* single layer of NbOI2-type NbOBr2, at +4% biaxial strain, uniform polarization reversal at fixed lattice, at the transition state: r2SCAN+rVV10 (remark: not checked against measurements) shortest Nb-O distance (Nb with 6 neighbors) 1.78 Å, longest Nb-O distance (Nb with 6 neighbors) 2.25 Å, shortest Nb-Br distance (Nb with 6 neighbors) 2.59 Å, longest Nb-Br distance (Nb with 6 neighbors) 2.71 Å
* gaseous [Nb(OH)5]2: PBE0-D3(BJ) shortest Nb-O distance (centre to ligand) 1.876 Å, longest Nb-O distance (centre to ligand) 2.245 Å, intrinsic atomic orbital charge on the central Nb 1.89 e, Bader charge on the central Nb 2.94 e, distance between the two central atoms 3.458 Å
* gaseous NbO(OMe)⁻, quartet, anion of: methoxooxoniobium: ωB97X-D3(BJ) (remark: a ground state's spin is unsure) shortest Nb-O distance (center to ligand) 1.740 Å, longest Nb-O distance (center to ligand) 2.004 Å, O-Nb-O angle 133 degrees
* gaseous NbO(OH)3⁺, doublet, cation of: trihydroxooxoniobium: ωB97X-D3(BJ) shortest Nb-O distance (center to ligand) 1.811 Å, longest Nb-O distance (center to ligand) 1.891 Å, smallest O-Nb-O angle 105 degrees, largest O-Nb-O angle 115 degrees